Q: What does HSE06 give for BeZnGe2As4 [I-4] (-0.5% axial strain in the [110] direction)?
A: The computed minimum direct band gap is 1.559 eV, the E_strained − E_unstrained is 0.215 meV per atom and the applied uniaxial stress (σ > 0 for tension) is -0.649 GPa.

Q: What does r2SCAN give for HgZn7S4Se4 [P3m1]?
A: The lowest optical phonon frequency at Γ (imaginary shown as negative) is 17.96 cm⁻¹.